DFT-r2SCAN run on Ca₂Pd₂Cd(101) surface (Immm) finished: work function φ = 3.02 eV
DFT-r2SCAN run on Y2RuPd (Fm-3m), (331) surface finished: work function φ = 3.38 eV
DFT-PBE run on rock-salt tin arsenide(110) surface (Fm3̄m) finished: work function φ = 4.50 eV
DFT-PBE run on Th3Ga2 (P4/mbm), (201) surface finished: work function φ = 3.57 eV
DFT-PBE run on BaAu₂Ge₂(103) surface (I4/mmm) finished: work function φ = 3.69 eV
r²SCAN+rVV10 run on La₃SbAs₂(001) surface (P4/nmm) finished: work function φ = 4.19 eV
DFT-r2SCAN run on Th₃Rh₂B₂C₃(112) surface (I4/mmm) finished: work function φ = 3.21 eV
DFT-r2SCAN run on BaYPt₂(001) surface (Pmmn) finished: work function φ = 1.67 eV